Calculations on orthorhombic Be2Ge5N8 in Pmn21, no. 31 (temperature: 300) with Boltzmann equation in the hybrid HSE06 yield a mean lattice thermal conductivity in HSE06 at 300 K of 49.8 W/(m K), a lattice thermal conductivity in its worst direction at 300 K by the Boltzmann equation in HSE06 of 36.41 W/(m K), a ratio of the best direction's lattice thermal conductivity to the worst's at 300 K by the Boltzmann equation in HSE06 of 1.58, a mean width of the phonons, as a share of their frequency, at 300 K by the Boltzmann equation in HSE06 of 0.29 % and a share of the lattice thermal conductivity that is tunnelling between modes at 300 K by the Boltzmann equation in HSE06 of 0.40 %.

Calculations on orthorhombic ZnGa3GeP5 in C2221, no. 20 (temperature: 300) with Boltzmann equation in the hybrid HSE06 yield a mean lattice thermal conductivity in HSE06 at 300 K of 55.2 W/(m K), a lattice thermal conductivity in its worst direction at 300 K by the Boltzmann equation in HSE06 of 46.88 W/(m K), a ratio of the best direction's lattice thermal conductivity to the worst's at 300 K by the Boltzmann equation in HSE06 of 1.28 and a mean width of the phonons, as a share of their frequency, at 300 K by the Boltzmann equation in HSE06 of 0.60 %.